Crystal, Symmetry, Case, Theory, Remark, Result
HfC, Fm-3m, "(001)[110] shear loading, all other σ_ij = 0", DFT-PBEsol, -, true shear stress (at 1.4% shear strain) 2.40 GPa; true shear stress (at 3.5% shear strain) 6.01 GPa; true shear stress (at 7% shear strain) 11.9 GPa; true shear stress (at 10.5% shear strain) 17.3 GPa; true shear stress (at 14% shear strain) 22.2 GPa; true shear stress (at 17.5% shear strain) 26.2 GPa
HfS2, P-3m1, "1T polytype, in shear on (0001) along [2-1-10], other stresses relaxed", optB88-vdW, "the indices depend on the axes' setting, which may be turned 180° about c from the usual one", true shear stress (at 9.6% shear strain) 0.50 GPa; true shear stress (at 10.5% shear strain) 0.48 GPa; true shear stress (at 14% shear strain) 0.35 GPa
InSb, F-43m, "in shear on (111) along [11-2], other stresses relaxed", RPBE, -, true shear stress (at 1.4% shear strain) 0.21 GPa; true shear stress (at 3.5% shear strain) 0.51 GPa; true shear stress (at 7% shear strain) 0.97 GPa; true shear stress (at 10.5% shear strain) 1.36 GPa; true shear stress (at 14% shear strain) 1.69 GPa; true shear stress (at 17.5% shear strain) 1.96 GPa
Al3Ta, I4/mmm, "D0₂₂ structure, (001)[010] shear at a constant hydrostatic pressure of 8 GPa, other stresses relaxed, stress and strain measured from the pressurized state", DFT-PBEsol, past the first instability in r2SCAN, true shear stress (at 24.5% shear strain) 21.2 GPa; true shear stress (at 28% shear strain) 21.8 GPa; true shear stress (at 29.8% shear strain) 21.6 GPa; true shear stress (at 30.6% shear strain) 21.5 GPa; true shear stress (at 31.5% shear strain) 20.6 GPa
InAs, F-43m, "in shear on (111) along [1-10], other stresses relaxed", DFT (r2SCAN), -, true shear stress (at 21% shear strain) 3.76 GPa; true shear stress (at 24.5% shear strain) 4.07 GPa; true shear stress (at 28% shear strain) 4.28 GPa; true shear stress (at 31.5% shear strain) 4.40 GPa; true shear stress (at 35% shear strain) 4.36 GPa; true shear stress (at 38.5% shear strain) 4.07 GPa